Simulation summary

An ordered monolayer of the phosphonic acid C6H7O3P (R-PO(OH)2 → RPO3* + H2, R = phenyl) on bare Al(111) substrate (coverage 4.15 molecules nm⁻², 2 per surface cell) was studied in BEEF-vdW on rev-vdW-DF2 geometries (remark: not checked against measurements; a thicker slab binds a little more weakly), where its reaction energy per molecule relative to the uncoated surface and gas-phase molecules (negative = favorable) equals -3.27 eV.

Within r2SCAN + T-matrix, Hf on In's site in ZnInGaO4 [R3m] (ordered model, charge +1) (remark: not checked against measurements; the defect's scattering is probably a little low; a charged defect's resonance can depend on the cell's size; the real, disordered material conducts heat much less well) is found to have a frequency of the lowest phonon-scattering resonance, sharp or broad, determined from scattering phase shifts of 1.4 THz.

the reaction Al(EtCp)(CH3)* → Al(CH3)* + (EtCp)* on Al/Ru-terminated RuAl(110) was studied in harmonic transition-state theory on optB88-vdW//rev-vdW-DF2 (remark: the same calculation in rev-vdW-DF2 missed its lab check on barriers), where its 300 °C reverse rate constant per site at unit coverages, log10(k/s⁻¹) equals 8.7.

Within DFT (r2SCAN), an O atom (bonded to 2 In and 1 Ga; 3.50 Å from the defect) at interstitial H (charge +1; as a hydroxyl; nearest metals Ga at 2.6 Å, In at 2.7 Å, In at 2.8 Å, In at 2.9 Å and Zn at 3.3 Å) in amorphous In-Ga-Zn oxide (In:Ga:Zn = 5:1:6) (remark: not checked against measurements; a learned potential made the glass; without the cell's charged background, about 0.2 eV higher per unit of positive charge; with the core hole its sign may differ) is found to have an O 1s BE shift (initial state only) vs. mean O BE of the defect-free film of 0.40 eV and an initial-state O 1s core-level shift (CLS) from the same atom's binding energy in the pristine structure of 0.31 eV.

An In atom (bonded to 5 O; 3.84 Å from the defect) (the lower in coupling of 2 such) at an O vacancy holding one H (charge +1; as H on metal; the missing O was bonded to 1 In and 2 Ga; nearest metals Ga at 1.6 Å, In at 2.1 Å, Ga at 2.1 Å, In at 3.5 Å and Ga at 3.7 Å) in amorphous indium gallium oxide with an atomic In:Ga ratio of 1:1 was studied in LAK on r2SCAN geometries (remark: such values missed their lab check, which had only other elements; a learned potential made the glass), where its ¹¹⁵In quadrupole coupling C_Q (eQV_zz/h) equals 137 MHz.

An In atom (bonded to 4 O and 1 H; to 6 O without the defect; 1.91 Å from the defect) at an O vacancy holding one H (charge +1; as H on metal; the missing O was bonded to 4 In; nearest metals In at 2.0 Å, In at 2.3 Å, In at 2.5 Å, In at 2.9 Å and Zn at 3.4 Å) in amorphous indium zinc oxide with an atomic In:Zn ratio of 5:1 was studied in HSE06 on r2SCAN geometries (remark: such values missed their lab check, which had only other elements; a learned potential made the glass), where its ¹¹⁵In quadrupole coupling C_Q (eQV_zz/h) equals 144 MHz.

Within rev-vdW-DF2//r2SCAN+rVV10, the etch reaction GaF3(s) + 3 iPrOH(g) → Ga(OiPr)3(g) + 3 HF(g) of GaF₃ bulk phase [R-3c] (remark: only r2SCAN+rVV10 has a lab check's verdict) is found to have an overall reaction energy per atom removed of 2.81 eV.

Within DFT (r2SCAN), Br-doped In₂O₃ (Ia-3, 4.17% of O sites substituted, 1.9×10²¹ cm⁻³) (regularly spaced neutral dopants, constrained to the pristine r2SCAN cell, no SO coupling) (remark: the same calculation in HSE06 missed its lab check) is found to have a calculated bandgap shift of the undoped host with the same number of added electrons and a uniform compensating background of -0.041 eV, a blue shift of the absorption edge of the undoped host at the same electron concentration in jellium of 1.685 eV, an optical effective mass m*_opt of the dopant-free host with as many extra electrons and a uniform neutralizing background of 0.462 mₑ and an unscreened ħω_p (undoped host, same electron count, jellium background) of 2.39 eV.

A Ga atom (neighbours O at 1.81, 1.84, 1.84 and 1.89 Å; nearest metal Zn at 2.87 Å; 3.58 Å from the defect) at interstitial H (charge +1; as a hydroxyl; nearest metals Zn at 2.4 Å, Ga at 2.4 Å, Ga at 2.6 Å, Zn at 2.6 Å and Ga at 2.8 Å) in amorphous gallium zinc oxide with an atomic Ga:Zn ratio of 2:1 was studied in DFT (r2SCAN) (remark: not checked against measurements; a learned potential made the glass; includes a lasting rearrangement of the glass; without the cell's charged background, about 0.2 eV higher per unit of positive charge; with the core hole its sign may differ), where its Ga 1s BE shift (initial state only) vs. mean Ga BE of the defect-free film equals 0.11 eV and its initial-state Ga 1s core-level shift (CLS) from the same atom's binding energy in the pristine structure equals 0.27 eV.

Within DFT (r2SCAN), Sb substituting for Ta (Sb_{Ta}) in Ta₂C [P3̄m1, No. 164] (remark: not checked against measurements) is found to have a heat of solution of antimony (references: bulk Sb and bulk Ta) of 4.22 eV.

CH₃CH₂I(ads) → CH₃CHI(ads) + H(ads) on Ru(0001) at a PhEt precoverage of 1.3 nm⁻² (1.59 nm² cell, PhEt: ethylbenzene) was studied in harmonic transition-state theory on r2SCAN+rVV10//rev-vdW-DF2 (remark: the same calculation in rev-vdW-DF2 missed its lab check on clean surfaces' barriers; further bonds break past the saddle), where its log₁₀ of the forward rate constant kf (s⁻¹) at 200 °C equals 0.3, its log₁₀ of the forward rate constant kf (s⁻¹) at 300 °C equals 2.5 and its log₁₀ of the forward rate constant kf (s⁻¹) at 400 °C equals 4.1.

the product complex of the gas-phase reaction Al(CH3CH(CH3)O)(CH3)2 + Si(NH2)(OSiH3)3 → Al(CH3CH(CH3)O)(CH3)(NH2) + Si(CH3)(OSiH3)3 (singlet; second reactant: a molecular model of an amino group on oxide; surface modeled: silicon oxynitride) was studied in PW6B95-D3(BJ)//ωB97X-D3(BJ) (remark: not checked against measurements), where its enthalpy minus the summed enthalpies of the isolated reactants, all at 298 K equals -132.7 kJ/mol.

Within PBEsol on r2SCAN geometries, Mn substituting for vanadium (Mn_{V}) in V₂AlC [P6₃/mmc, No. 194] (remark: not checked against measurements) is found to have a heat of solution of manganese (references: bulk Mn and bulk V) of 0.97 eV.

interstitial O atom in the vicinity of the a-HfO₂/a-Al₂O₃ interface (a-HfO₂ side, 4.4 Å from interface 2, nearest neighbors 1 Hf and 2 O (q = +2), 3 Hf (q = -2)) was studied in hybrid DFT (HSE06) (remark: one site in one model; this method missed its lab check), where its 17O isotropic hyperfine interaction at the main spin-bearing atom, charge state -1 equals -53.9 MHz.

Within HISS, an O vacancy near the interface of HfSiO4 on Si(001) (7.1 Å into the amorphous HfSiO4 from interface 1, the upper (001) face of Si against HfSiO4, total charge +1, reaction: H in the O vacancy → the vacancy + H on a nearby anion) (remark: one path at one site in one model; the products have a lower arrangement; not checked against measurements) is found to have a barrier height for the reverse reaction of 0.61 eV and a reaction energy of 2.35 eV.

Within PBEsol on r2SCAN+rVV10 geometries, the TiN/o-Hf₀.₅Zr₀.₅O₂/TiN stack in short circuit ((001)-oriented Pca2_1 film, Ti-terminated (111) electrodes) (8 cation planes thick, ordered alloy, rock-salt TiN strained to fit the film, abrupt single-domain model, polarization counted from cubic fluorite, polarized from bottom to top, with one added O atom between cation planes 5 and 6 from the bottom, one per 79 Å², neutral cell) (remark: not checked against measurements; the added atom left the layer that it was put in; the film became distorted at an interface) is found to have a ΔEf(added O), O₂ reference at 0 K, uncorrected of -4.35 eV.

Within DFT (r2SCAN), vanadium substituting for Ru in Ru₂Al₃ [I4/mmm, No. 139] (element-rich limits at μi = μi(pure element) or where a vacancy formation energy reaches zero, other compounds neglected) (remark: not checked against measurements) is found to have a defect formation energy of dissolved V, Ru-rich chemical potentials, bulk V reference of 1.38 eV and a defect formation energy of dissolved V, Al-rich chemical potentials, bulk V reference of -0.53 eV.

Within DD-RSH-CAM, vanadium substituting for Al in yttrium aluminum garnet (Y₃Al₅O₁₂) (at the 16a Wyckoff position with 6 O nearest neighbours, average distance 1.92 Å) is found to have a closest vanadium–oxygen distance, charge state +2 of 1.85 angstrom, an off-center displacement of V (charge state +2) of 0.00 angstrom, a closest vanadium–oxygen distance, charge state +1 of 1.92 angstrom, an off-center displacement of V (charge state +1) of 0.00 angstrom, a closest vanadium–oxygen distance, charge state 0 of 2.00 angstrom and an off-center displacement of V (charge state 0) of 0.00 angstrom.

Within r2SCAN+rVV10, the reaction Ge-O + HBr → Ge-Br + H-O of one molecule with one Ge-O bond in amorphous GeO2 (at one 1.75 Å bond picked as typical, with the attacked Ge bonded to 4 O, and the leaving O to 2 Ge at an angle of 135° to the bond, at the transition state) (remark: a learned potential made the glass; other bonds change too; the highest of 2 saddles; the attacked bond doesn't fully break) is found to have an internuclear distance r between the attacked germanium and the leaving oxygen of 2.04 angstrom, a distance between the attacked Ge and the Br of the molecule of 2.55 angstrom, a distance between the Br of the molecule and the transferred H of 2.77 angstrom and a d(O_leaving–H_transferred) of 0.98 angstrom.

a slab of hexagonal wurtzite Ga₀.₆₇Sc₀.₃₃N(0001) in contact on both sides with the Zr-terminated surface of short-circuited ZrB₂(0001) electrodes (8 cation planes thick, ordered alloy with zigzag chains of the rarer cation, AlB2-type ZrB2 strained to fit the film, single domain, at the interface that the polarization points toward) was studied in r2SCAN+rVV10 (remark: not checked against measurements; an interface reacted; the film reconstructed here), where its areal density of Sc(film)–Zr(electrode) contacts equals 10.6 per nm², its shortest contact distance between film Sc and electrode Zr atoms equals 3.04 angstrom and its average length of interfacial contacts between Sc atoms of the film and Zr atoms of the electrode equals 3.13 angstrom.

Within hybrid DFT (HSE06), interstitial O near the Al₂O₃/Al₀.₂₅Ga₀.₇₅N(0001) interface (0.5 Å into the Al0.25Ga0.75N from interface 1, the Ga face, (0001), of Al0.25Ga0.75N against Al2O3, bonded to 1 Al + 3 Ga at charge +2, bonded to 1 Al + 2 Ga at charge -2) (remark: one site in one model; a metastable level; includes a wider rearrangement of the stack; the defect moves or rebonds away from this site; its depth differs with its charge; this method missed its lab check) is found to have a (-1/-2) charge transition level above the VBM of Al₀.₂₅Ga₀.₇₅N of 3.00 eV, an EC − Et (-1/-2, Al₀.₂₅Ga₀.₇₅N) of 0.72 eV, a (-1/-2) charge transition level above the VBM of amorphous Al₂O₃ of 3.22 eV and a trap depth below the conduction band of amorphous Al₂O₃, -1/-2 transition of 2.22 eV.

Os substituting for Zr (Os_{Zr}) in monoclinic ZrO₂ [P2₁/c, No. 14] (charge -1, spin 1/2, about C1 symmetry, nucleus: Zr with 7 O at 2.06 to 2.26 Å, 3.19 Å from the atom with the most spin) was studied in hybrid DFT (HSE06) (remark: not checked against measurements), where its ⁹¹Zr nuclear quadrupole coupling constant (NQCC) equals -20.2 MHz and its nuclear quadrupole coupling asymmetry η equals 0.14.

Within ωB97M-V/SMD//B3LYP-D4 with no outer waters, aqueous [Ga(C6H8N3O2)(H2O)3]²⁺ (octahedral, singlet, ligand bound by 1 amine N, 1 carboxyl O and 1 ring N, protonated at ring N; ligand, in any protonation state: L-histidinate) is found to have a Ga charge in Knizia's intrinsic atomic orbital scheme of 1.31 e, an intrinsic atomic orbital charge on the L-histidinate ligand of -0.03 e, an average IAO charge per water ligand of 0.24 e and an IAO partial charge of the most positively charged hydrogen atom of 0.454 e.

Within r2SCAN+rVV10, hexagonal wurtzite Al₀.₆₇Sc₀.₃₃N with a cation-site Hf fraction of 8.33% and an anion-site C fraction of 8.33% (stress-free, Al₂₈Sc₁₆Hf₄C₄N₄₄ SQS supercell, one configuration) (remark: this method missed its lab check) is found to have a high-frequency dielectric constant perpendicular to the c axis of 5.50 and a high-frequency dielectric constant parallel to the c axis of 5.96.

A C atom (bonded to H and 2 C; one of 5 alike) of intact adsorbed SiPh(OMe)3 on dried amorphous SiO₂ substrate with exposed, strained silicon sites and 1.4 × 10¹⁴ free OH groups per cm² (0.69 nm⁻² coverage) was studied in PBEsol ΔSCF on r2SCAN+rVV10 geometries (remark: not checked against measurements; one small patch, and a learned potential made the glass; the surface is metastable, as it has a lower form; at best metastable, as a reacted form is lower), where its core-level C 1s binding-energy shift (relative to C bonded to H and 2 C in gaseous SiPh(OMe)3, a mean over 5 such atoms) equals 0.68 eV.

Within r2SCAN+rVV10, the band of the O-H stretch of hydrogen-bonded OH bonded to two Hf (the higher in wavenumber of 2 such; one mode per cell) at the reacting site after the step O-H* + Si2Cl6 → O-Si(SiCl3)Cl2* + HCl (SiCl3 = trichlorosilyl) on hydroxylated monoclinic HfO₂(1̄11) with terminal and bridging OH densities of 2.3 and 2.3 nm⁻² respectively (lateral cell size 1.3 nm²) (remark: the product may have lower forms) is found to have a mean bond distance of the stretching bonds of 0.979 angstrom, an axial component of the bond's Cartesian interatomic force constant of 41.6 eV/Å² and a hydrogen-bonded H···O separation of 1.93 angstrom.

Au on Sn's site in rutile SnO2 [P42/mnm] (charge 0, spin 1/2, about C2h symmetry, nucleus: O with 1 Au at 2.02 Å and 2 Sn at 2.09 Å, 2.02 Å from the atom with the most spin, mean of 2 alike) was studied in PBEsol on HSE06 geometries, where its isotropic hyperfine parameter a for ¹⁷O equals -18.5 MHz, its anisotropic part b of the ¹⁷O hyperfine interaction (A∥ = a_iso + 2b) equals -3.79 MHz, its ¹⁷O quadrupole coupling constant equals 9.05 MHz and its site spin magnetisation (Voronoi-cell integration) equals 0.022 electrons.

Within PBEsol on HSE06 geometries, the C–N complex (C_{Ge}–N_{Ge}) in diamond-cubic Ge [Fd3̄m, No. 227] (at the measured lattice, charge 0, spin 1/2, about C3v symmetry, nucleus: Ge with 4 Ge at 2.44 to 2.45 Å, 6.4 Å from the atom with the most spin, mean of 3 alike) is found to have a site spin magnetisation (Voronoi-cell integration) of 0.010 electrons.

A surface O atom (bonded to H and 2 La; accepting an H bond from O; 0.1 Å below the adsorbate-free surface's top heavy atom) beside reacted SiH2I2 (split into H2ISi (on O) and I (on La)) on (0001)-oriented hexagonal La₂O₃ with a hydroxylated surface carrying 10.0 OH sites per nm² (0.83 nm⁻² coverage) was studied in HSE06 ΔSCF on r2SCAN+rVV10 geometries (remark: its lab check passed, but had no case like this; one of several forms of this termination; the surface is metastable, as it has a lower form; other products may be lower; a little less sure, as it converged slowly), where its EB(O 1s) (adsorbate-free surface E_vac = 0, calibrated to one experimental line) equals 534.38 eV.

Within transition-state theory on HSE06-D3(BJ)//r2SCAN+rVV10, the reaction C-H* + ZnEt2 → C-ZnEt* + C2H6 (ligand exchange on a hydrogen-ended surface) on 1 ML H on diamond(111) (one H per topmost C atom) (0.88 nm² slab cell) (remark: not checked against measurements) is found to have a base-10 logarithm of the per-site rate (s⁻¹, per free site) of barrier crossing from the gas at 1 Torr and 100 °C of -28.9, a base-10 logarithm of the per-site rate (s⁻¹, per free site) of barrier crossing from the gas at 1 Torr and 200 °C of -22.7, a base-10 logarithm of the per-site rate (s⁻¹, per free site) of barrier crossing from the gas at 1 Torr and 300 °C of -18.5, a base-10 logarithm of the per-site rate (s⁻¹, per free site) of barrier crossing from the gas at 1 Torr and 400 °C of -15.6, a log10 k_ads→TS (k in s⁻¹) at 100 °C of -23.5 and a log10 k_ads→TS (k in s⁻¹) at 200 °C of -15.9.

Zn:ZrO₂ in the antipolar Pbca phase, 3.12 cation% Zn, with compensating V_O on 1.56% of O sites (epitaxially strained to the (001) plane of the polar phase at 0% biaxial strain, in its own lowest-energy orientation, single Zr₃₁ZnO₆₃ SQS) was studied in r2SCAN+rVV10, where its mean Bader charge on Zn atoms equals 1.37 e, its mean Bader charge on Zr atoms equals 2.69 e and its mean Bader charge on O atoms equals -1.34 e.

The reaction Si-H + H2 → Si-H + H2 of one molecule with one Si-H bond in amorphous Si₄₆N₃₂C₂₆H₂₈ (SiCN:H, [H] = 21 at.%) (at one 1.46 Å bond picked as typical, with the attacked Si bonded to 1 H and 3 N, and the leaving H to 1 Si, at the transition state) was studied in r2SCAN+rVV10 (remark: the glass is a bond-switching model; other bonds change too), where its net Bader charge of the silicon atom under attack equals 3.04 e, its net Bader charge on the departing H equals -0.36 e, its Bader charge of the molecule-derived attacking H equals -0.53 e and its net Bader charge on the transferring H equals 0.11 e.